Calculated properties

r2SCAN (VASP, relaxed) gives P for Si in plane 3 (site 1, with 4 Si as neighbours) at a contact of amorphous Ti0.33Si0.67 on Si, sample 4 a bulk-to-site segregation energy of -0.601 eV, a change in electron Schottky barrier height of -0.738 eV and a volume expansion caused by the dopant of -3.43 Å3. HSE06+SOC predicts that a-Ti<sub>0.50</sub>Si<sub>0.50</sub>/Si (contact sample 22, dopant: Ga_Si, plane 3, site 1, NN: 4 Si) has a bulk-to-site segregation energy of -0.493 eV and a change in electron Schottky barrier height of 0.598 eV. r2SCAN (VASP, relaxed, force limit: 0.01) predicts that the amorphous Ti<sub>0.62</sub>(Si,Ge)0.38 contact to Si<sub>0.5</sub>Ge<sub>0.5</sub> with Ge replaced by As at film site 2 (neighbouring atoms 4 Ti, 1 Ge and 1 Si, sample 2) has a bulk-to-site segregation energy of -1.34 eV, a change in electron Schottky barrier height of -0.0623 eV and a volume expansion caused by the dopant of -1.31 Å3. PET-MAD (a learned potential, unrelaxed) predicts that Se for Si in plane 3 (site 1, with 4 Si as neighbours) at a contact of amorphous Ti0.50Si0.50 on Si, sample 22 has a bulk-to-site segregation energy of -0.453 eV. HSE06+SOC gives Sb for Si in plane 1 (site 5, with 4 Ti and 2 Si as neighbours) at a contact of amorphous Ti0.50(Si,Ge)0.50 on Si0.5Ge0.5, wide sample 4 a bulk-to-site segregation energy of -0.751 eV and a change in electron Schottky barrier height of -0.00699 eV. HSE06 (VASP, unrelaxed) gives Al in a void of the film (site 2, with 1 Mo and 5 Si as neighbours) at a contact of amorphous Mo0.33Si0.67 on Si, sample 3 a bulk-to-site segregation energy of -0.253 eV and a change in electron Schottky barrier height of -0.426 eV. HSE06+SOC predicts that S for Ge in plane 4 (site 4, with 3 Ge and 1 Si as neighbours) at a contact of amorphous Ti0.50(Si,Ge)0.50 on Si0.5Ge0.5, sample 2 has a bulk-to-site segregation energy of -0.762 eV and a change in electron Schottky barrier height of -0.387 eV. HSE06+SOC gives phosphorus in place of germanium at site 5, coordinated to 3 Ti and 2 Si, inside the amorphous Ti<sub>0.33</sub>(Si,Ge)0.67 layer contacting the Si<sub>0.5</sub>Ge<sub>0.5</sub> substrate (sample 3) a bulk-to-site segregation energy of -1.45 eV and a change in electron Schottky barrier height of 0.0611 eV. PET-MAD (a learned potential, unrelaxed) predicts that sample 4 of an amorphous Ti<sub>0.33</sub>Si<sub>0.67</sub> contact to Si with C inserted in a void within the film (site 2, without neighbours) has a bulk-to-site segregation energy of 1.56 eV. PET-MAD (a learned potential, unrelaxed) gives the indium dopant replacing silicon at film site 14, next to 6 Ti and 2 Si atoms, in sample 4 of an amorphous Ti<sub>0.33</sub>Si<sub>0.67</sub> contact to silicon a bulk-to-site segregation energy of 0.0684 eV. PET-MAD (a learned potential, unrelaxed) predicts that the B impurity occupying Si site 2 in atomic plane 2 of an amorphous Ti<sub>0.50</sub>(Si,Ge)0.50 contact to Si<sub>0.5</sub>Ge<sub>0.5</sub> (sample 6, neighbouring atoms: 1 Ti, 1 Ge and 2 Si) has a bulk-to-site segregation energy of 0.0971 eV. PET-MAD (a learned potential, unrelaxed) gives Si<sub>0.5</sub>Ge<sub>0.5</sub> contacted by amorphous Ti<sub>0.50</sub>(Si,Ge)0.50 (wide sample 7) with Se in place of Ge at site 5 of plane 3 (neighboring atoms: 2 Ge, 2 Si) a bulk-to-site segregation energy of -0.578 eV. HSE06+SOC predicts that the In-on-Ge defect in atomic layer 3 (site 4, next to 2 Ge and 2 Si atoms) of the Si<sub>0.5</sub>Ge<sub>0.5</sub>/amorphous Ti<sub>0.50</sub>(Si,Ge)0.50 junction, sample 9 has a bulk-to-site segregation energy of -0.722 eV and a change in electron Schottky barrier height of 0.532 eV. HSE06+SOC predicts that a-Ti<sub>0.33</sub>Si<sub>0.67</sub>/Si (contact sample 4, dopant: Sn_Si, plane 5, site 4, NN: 4 Si) has a bulk-to-site segregation energy of 0.00480 eV and a change in electron Schottky barrier height of -0.0286 eV. r2SCAN (VASP, relaxed) predicts that the Ga-for-Si substitution in layer 3 of wide a-Ti<sub>0.50</sub>(Si,Ge)0.50/Si<sub>0.5</sub>Ge<sub>0.5</sub> interface sample 7 (site 1, NN: 3 Ge + 1 Si) has a bulk-to-site segregation energy of -0.197 eV, a change in electron Schottky barrier height of 0.225 eV and a volume expansion caused by the dopant of 0.219 Å3. PET-MAD (a learned potential, unrelaxed) gives a-Ti<sub>0.50</sub>Si<sub>0.50</sub>/Si (contact sample 1, dopant: B_Si, plane 4, site 1, NN: 4 Si) a bulk-to-site segregation energy of -0.215 eV. r2SCAN (VASP, relaxed, spin orbit: False) gives sample 3 of Si<sub>0.5</sub>Ge<sub>0.5</sub> contacted by amorphous Ni<sub>0.50</sub>(Si,Ge)0.50 with the Si atom at site 1 of plane 2 (adjacent to 2 Ge and 2 Si) replaced by In a bulk-to-site segregation energy of -0.417 eV, a change in electron Schottky barrier height of 0.0797 eV and a volume expansion caused by the dopant of 7.66 Å3. r2SCAN (VASP, relaxed) predicts that Sb for Ge in plane 4 (site 1, with 4 Ge as neighbours) at a contact of amorphous Ni0.50Ge0.50 on Ge, sample 3 has a bulk-to-site segregation energy of -0.325 eV, a change in electron Schottky barrier height of -0.784 eV and a volume expansion caused by the dopant of 8.94 Å3. r2SCAN (VASP, relaxed) predicts that the S_Si defect coordinated to 2 Ti and 4 Si at site 1 in plane 1 of Si/a-Ti<sub>0.50</sub>Si<sub>0.50</sub> junction sample 1 has a bulk-to-site segregation energy of -1.98 eV, a change in electron Schottky barrier height of -0.0675 eV and a volume expansion caused by the dopant of 8.98 Å3. r2SCAN (VASP, relaxed) predicts that the arsenic impurity occupying silicon site 1 in plane 4, surrounded by 4 Si, at an amorphous Ti<sub>0.50</sub>Si<sub>0.50</sub> contact on silicon (wide sample 5) has a bulk-to-site segregation energy of -0.476 eV, a change in electron Schottky barrier height of -0.459 eV and a volume expansion caused by the dopant of 0.683 Å3. PET-MAD (a learned potential, unrelaxed) gives Sb substituting for Si on the film side of the interface between Si and amorphous Ti<sub>0.33</sub>Si<sub>0.67</sub> (sample 4, site 1, 4-fold coordinated by Si) a bulk-to-site segregation energy of -0.502 eV. PET-MAD (a learned potential, unrelaxed) gives a-Co<sub>0.50</sub>Si<sub>0.50</sub>/Si (contact sample 3, dopant: Ga_Si, plane 3, site 4, NN: 4 Si) a bulk-to-site segregation energy of -0.0181 eV.